Calculated properties

formula	space group	case	functional	density of states N(E) averaged over approximately EF ± 0.4 eV [states/eV per atom]
La2AgSi3	Fmmm	Y substituting for La (next to 4 Ag and 8 Si), 1 in 8	r²SCAN+SOC	0.369